r2SCAN+rVV10 gives the reaction OH* + N2H4 → NHNH2* + H2O (surface group's replacement) on hydroxylated monoclinic HfO$_2$(-111) surface bearing 2.3 terminal OH and 2.3 bridging OH per nm² (1.31 nm² cell) a product bond length r(Hf–N) for the newly formed bond of 2.18 Å.